Zn2EuGe2 (space group P4/nmm, #129) | PBEsol | current-weighted electron mean free path at room temperature 11 nm | absolute spin polarisation of the current 0.0 %
MnPt2 (space group I41/amd) | PBEsol | current-weighted electron mean free path at room temperature 13 nm | absolute spin polarisation of the current 0.0 %
Ru2GdB2 (space group Fddd, #70) | PBEsol | current-weighted electron mean free path at room temperature 5.5 nm | spin polarisation of the current towards the majority spin -26 %
Fe6Si2B (space group P-62m, #189) | PBEsol | current-weighted electron mean free path at room temperature 8.5 nm | spin polarisation of the current towards the majority spin 86 %
Pt2Eu (space group Fd-3m, #227) | PBEsol | current-weighted electron mean free path at room temperature 6.0 nm | spin polarisation of the current towards the majority spin 37 %
Pd4Mn (space group I4/m, #87) | PBEsol | current-weighted electron mean free path at room temperature 9.6 nm | absolute spin polarisation of the current 0.0 %
L12 FeNi3 (space group Pm-3m) | PBEsol | current-weighted electron mean free path at room temperature 66 nm | spin polarisation of the current towards the majority spin 92 %
Pd4Ni5 (space group I4/mmm, #139) | PBEsol | current-weighted electron mean free path at room temperature 65 nm | spin polarisation of the current towards the majority spin 83 %
NiAs-type MnSb (space group P6_3/mmc, #194) | PBEsol | current-weighted electron mean free path at room temperature 7.4 nm | spin polarisation of the current towards the majority spin 53 %
GaFe6 (space group R-3m, #166) | PBEsol | current-weighted electron mean free path at room temperature 5.0 nm | spin polarisation of the current towards the majority spin 55 %
Co2EuSi2 (space group I4/mmm, #139) | PBEsol | current-weighted electron mean free path at room temperature 12 nm | spin polarisation of the current towards the majority spin 31 %
Al8Fe4Y (space group I4/mmm, #139) | PBEsol | current-weighted electron mean free path at room temperature 11 nm | spin polarisation of the current towards the majority spin 44 %